Calculated properties

formula & symmetry & theory & remark & d$_{11}$ [pC/N] & d$_{12}$ [pC/N] & d$_{13}$ [pC/N] & d$_{14}$ [pC/N] & d$_{15}$ [pC/N] & d$_{16}$ [pC/N] \\
\hline
AlO$_{3}$Ti & P1, No. 1 & r2SCAN+U and HSE06 & signs depend on the cell's orientation & -2.1 & -0.2 & 0.8 & -4.0 & -1.0 & -0.5 \\